Ni(CH₃CH(CH₃)NC(CH₃)NC(CH₃)CH₃) adsorbed on Al-terminated Ni₂Al₃(10-11) by rev-vdW-DF2 -> nearest surface Al distance from adsorbate Ni 2.33 Å, nearest surface Al distance from adsorbate C 2.09 Å, nearest surface Al distance from adsorbate N 1.96 Å, longest C-C bond length in the adsorbate 1.53 Å, max. C-N bond length (adsorbate) 1.50 Å, intramolecular Ni–N bond length of the adsorbed species 1.90 Å